Computed values

| Crystal | Symmetry | Method | Weighted electron mobility [cm2/V·s] | Mobility of electrons along the unique axis c of a uniaxial crystal [cm2/V·s] |
|---|---|---|---|---|
| CdGaAlS4 | I-4 | PBEsol, with HSE06's band energies | 28 | 200 |
| In2AlP3 | I-4m2 | PBEsol, with HSE06's band energies | 110 | 1600 |